Mg3SnSe4 [I-42m]; DFT-PBEsol; hole mass (harmonic mean over directions) 0.712 m_e; elastic constant C11 51.80 GPa; elastic constant C12 39.91 GPa; elastic constant C13 39.44 GPa; elastic constant C33 48.45 GPa
rhombohedral Sn4NiCo [No. 166]; PBEsol+DMFT; largest lasting moment of a d shell in the paramagnet 0.100 μB; largest instantaneous moment of a d shell 1.345 μB; mass enhancement of the quasiparticles 1.202
NiAs-type titanium monoarsenide; hybrid DFT (HSE06); calculated band gap 0.00 eV
cubic NiAl (nickel monoaluminide) [No. 198]; DFT-PBEsol; electron-phonon coupling constant λ 0.160; electrons' mean free path at 300 K 12.94 nm